DFT results

When PSeS3 (P21/c) is calculated with r2SCAN+rVV10, the computed band gap is 1.85 eV.
When AgGe2Te3 (#71) is calculated with r2SCAN+rVV10, the states at Fermi level with spin-orbit coupling is 0.40 per eV per atom.